Calculated properties

formula	method	remark	result
MgS0.5625Se0.4375/GaAs0.5625P0.4375 on Ge(110)	HSE06 with spin–orbit coupling	this method failed a lab check: barrier for electrons	conduction band offset of GaAs0.5625P0.4375 with respect to MgS0.5625Se0.4375 -0.307 eV
Sb(0001)–single-layer WSSe (S side down) interface	r²SCAN+rVV10 with HSE06 band edges	this method failed a lab check: a barrier's change between two contacts, against spectra	Schottky barrier to the conduction band 0.224 eV; Schottky barrier to the valence band 1.706 eV
amorphous Al0.9Mg0.1O1.24N0.14/GaN heterojunction	r²SCAN with hybrid band edges	a learned potential made the glass; this method failed a lab check: barrier for electrons	ΔE_c (Al0.9Mg0.1O1.24N0.14 minus GaN) 2.147 eV
cubic TiC(100)/cubic Ar(111) stack	r²SCAN+rVV10 with HSE06 band edges	this method failed a lab check: a barrier's change between two metals on one substrate	Schottky barrier to the conduction band 3.68 eV; Schottky barrier to the valence band 6.73 eV